Calculated properties

Task: estimate the r2SCAN+rVV10 result for a shorted capacitor of polar (Pca21) Hf0.5Zr0.5O2 (001) between Ni(001) electrodes (10 cation planes thick, ordered alloy, fcc Ni strained to fit the film, abrupt single-domain model, polarization counted from cubic fluorite, planes counted from the interface that the polarization points away from) (remark: not checked against measurements).
Answer: out-of-plane polar cation–anion displacement in cation layer 8 0.32 Å and out-of-plane polar cation–anion displacement in cation layer 9 0.34 Å